First-principles data

formula; space group; case; functional; substitution energy [eV]
tetragonal Pd₅Y₂Si₂; P4/mmm; substitutional Ge on the Si site, substitution level 1/8; r²SCAN; 0.4
tetragonal Al₃Pt₄La₂Si; P4̄m2; substitutional Pd on the Pt site (site 1 of 3), substitution level 1/16; GGA-PBEsol; 0.4